Simulation summary

Pt8B3C in P4/mmm, tetragonal was studied in HSE06, where its lowest optical phonon at the zone centre (negative if imaginary) equals -185.5 cm⁻¹.

Within HISS, Sn3Ge2Si3 in P3m1 is found to have a lowest optical phonon at the zone centre (negative if imaginary) of 40.48 cm⁻¹.

Within r²SCAN, CaWO4 in I41/a (+3.38% shear strain between [110] and [001]) is found to have a lowest optical phonon at the zone centre (negative if imaginary) of 83.98 cm⁻¹.

Ba2SrAl2O6 in C2/m, monoclinic was studied in SevenNet-0 (machine-learned potential), where its lowest optical phonon at the zone centre (negative if imaginary) equals 15.48 cm⁻¹.